1. silver chromium oxide (Ag$_5$Cr$_3$O$_{12}$) (P$\bar{3}$m1): r2SCAN volume per atom 13.2 A^3/atom
2. IrCu2Zn (R3m): r2SCAN volume per atom 12.9 A^3/atom